DFT results

Crystal, Symmetry, Case, Functional, Largest spin moment on one atom [μB]
AlCoVTi(110) slab, #216, 8.4 Å film, GGA-PBEsol, 2.089